Simulation summary

At the DFT-PBEsol level, CrN2(11-20) surface [P-6m2] (9.4 Å film) shows a surface energy γ of 3.2 J m⁻². According to DFT-r2SCAN, palladium replacing silicon in stannite Cu2HgSiTe4 (1 in 4) has a substitution energy of 0.5 eV. According to HISS, Be2Re(10-10) surface [P63/mmc] (7.5 Å film) has an average DOS within approximately ±0.2 eV of the Fermi level of 0.343 states/eV per atom. According to DFT-r2SCAN, indium replacing silicon (site 1 of 2) in TiMo2Si2C5 [P3m1] (1 in 8) has a cell length a of 3.205 Å, a unit-cell edge length c of 13.67 Å, a doped-site bond distance d_avg, averaged over the 4 nearest neighbours of 2.183 Å and a relative change in volume per atom of 2.348 %.